DFT results

hybrid DFT (HSE06) predicts that L12 CrPd₃ (remark: not the ground state) has a lowest optical phonon frequency at Γ (imaginary shown as negative) of 133.3 1/cm.
rVV10 predicts that Sb₂SnSe₅ (P1, #1) (-0.8% biaxial strain in the (001) plane) has a lowest optical phonon frequency at Γ (imaginary shown as negative) of 33.91 1/cm.
DFT (r2SCAN) predicts that CdHg5Te6 (P3m1) (+1.6% uniaxial strain along [0001]) has a lowest optical phonon frequency at Γ (imaginary shown as negative) of 14.86 1/cm.
DFT (r2SCAN) gives Pb₄CdSnTe₆ (P3̄m1, #164) a lowest optical phonon frequency at Γ (imaginary shown as negative) of 17.42 1/cm.
EAM (force field) predicts that α-Co (P6₃/mmc, #194) (+3% shear strain between [1-100] and [0001]) has a lowest optical phonon frequency at Γ (imaginary shown as negative) of 130.1 1/cm.
HISS predicts that Li₂AlBSe₄ (I4̄, #82) has a lowest optical phonon frequency at Γ (imaginary shown as negative) of 87.52 1/cm.
PET-OMat-S (machine-learned potential) predicts that Sr₂Co₃O₅ (Immm, #71) has a lowest optical phonon frequency at Γ (imaginary shown as negative) of 74.23 1/cm.
MACE-MPA-0 (machine-learned potential) gives Hf3TiPd2 (P4mm) (-2.4% biaxial strain in the (001) plane, other dimensions held) a lowest optical phonon frequency at Γ (imaginary shown as negative) of 64.00 1/cm.